Computed values

At the hybrid DFT (HSE06) level, Cs2PtCl2Br2 (Pmm2) (biaxial ε∥ = -2%, (001) plane) shows a cell volume per atom of 40 Å³/atom. According to DFT (r2SCAN), CuAuAgIn (I-4m2) has a cell volume per atom of 17 Å³/atom. At the HISS+SOC level, InTa3B8 (P6/mmm) shows a cell volume per atom of 10 Å³/atom. According to PBEsol+U, Ti3GeO8 (Pmmm) has a cell volume per atom of 10 Å³/atom. According to hybrid DFT (HSE06), Ba2Eu2InGa3Al4 (I4mm) has a cell volume per atom of 27 Å³/atom. According to r²SCAN+D3(BJ), In3GaSe2S2 (Cm) (at 6 GPa) has a cell volume per atom of 21 Å³/atom. According to DFT (LDA), calcium nitride bromide (Ca2NBr) (R-3m) has a cell volume per atom of 19 Å³/atom. At the DFT-PBEsol level, Sn5C (I-4m2) shows a cell volume per atom of 28 Å³/atom.